* amorphous oxide of In and Zn in the atomic ratio 1:5, O vacancy with one H 3.3 Å away (charge 0; as H on metal; the missing O was bonded to 4 Zn; the metals nearest to the vacant site are In at 1.8 Å, Zn at 2.0 Å, Zn at 2.1 Å, In at 2.5 Å and Zn at 3.4 Å): r²SCAN (remark: not checked against measurements; a learned potential made the glass; it may ionize in a larger cell; this form is never the stable one in HSE06) In, Ga and H hyperfine-induced ESR width (SD of the full spectrum about its centre) 105.8 mT, rms EPR linewidth ΔB<sub>rms</sub> (whole pattern, In, Ga and H hyperfine structure, top-contributing nucleus left out) 8.0 mT, spin-density participation ratio normalised to a cell of about 150 atoms 0.079
* cubic GaAs, N<sub>As</sub>–Sn<sub>Ga</sub> center, charge 0, spin 1/2, about C3v symmetry, nucleus: As with 4 Ga at 2.46 Å, 8.27 Å from the atom with the most spin, mean of 3 alike: HSE06 (remark: the isotropic part lacks core polarization; in a test radical the isotropic part was over 25% off the all-electron value) isotropic part of the ⁷⁵As hyperfine interaction 55.5 MHz, ⁷⁵As anisotropic hyperfine constant b (A∥ = a + 2b) 4.93 MHz